According to DFT-PBEsol, AgNa3O2 in R-3m has a ΔHf of -0.9 eV atom⁻¹. At the DFT-PBEsol level, ordered Sc0.5Ga0.5N in P3m1 (+4.5% isotropic strain within the (11-20) plane) shows an average electron effective mass of 0.20 m_0. According to GLLB-SC, 2H-CuScO2 in P63/mmc (-3% biaxial strain in the (0001) plane) (remark: doubtful) has a directionally averaged hole effective mass (harmonic mean) of 5.694 m_0. According to PET-OMat-S (machine-learned potential), ordered Zr0.5Ti0.5O2 in P2_1 (under uniaxial strain of -3% in the [010] direction) has a mean atomic volume of 11 Å^3/atom. According to DFT-HSE06, Sc3In2N5 in R-3m has a calculated bandgap of 2.3 eV. According to DFT (LDA), ZnAl2GeO6 in P-6m2 has a calculated bandgap of 0.0 eV. According to MACE-MPA-0 (machine-learned potential), CoZnOS in P3m1 (-2.4% biaxial strain in the (0001) plane) has an energy relative to the unstrained structure of 6.435 meV per atom and an average in-plane normal stress (+ tensile, − compressive) of -2.688 GPa. According to DFT-r2SCAN, ordered Tl2CTe0.5Se0.25S0.25 in R3m has a mean atomic volume of 26 Å^3/atom. According to MACE-MPA-0 (machine-learned potential), NbCu in P6_3/mmc has a mean atomic volume of 17 Å^3/atom. According to DFT-r2SCAN, ordered In1.5Al1.5N2As in P3m1 (+1.5% biaxial strain parallel to (0001), zero out-of-plane strain) has a density of states N(E) averaged over approximately EF ± 0.4 eV of 0.052 states/eV per atom, an energy relative to the unstrained structure of 5.646 meV per atom and an average in-plane normal stress (+ tensile, − compressive) of 3.620 GPa. At the DFT (LDA) level, SrFe2ZrO6 in P4/mmm shows a magnetization M of 0.3 μB/atom. At the r2SCAN+rVV10 level, PbSnO2 in P4mm shows a calculated bandgap of 0.7 eV. According to DFT-PBE, PbSnO2S in Amm2 has a mean atomic volume of 18 Å^3/atom. At the DFT-PBEsol level, Zr2IrAuSn2 in R3m shows a ΔHf of -0.8 eV atom⁻¹. According to DFT-PBE, CaTiO2Te in P4/mmm (remark: doubtful) has an average ε∞ of 12.03 and a n∞ (orientational average) of 3.468. According to DFT-PBEsol, HfZr2N3 in Cmcm (-2% biaxial strain in the (001) plane) has a calculated bandgap of 0.0 eV.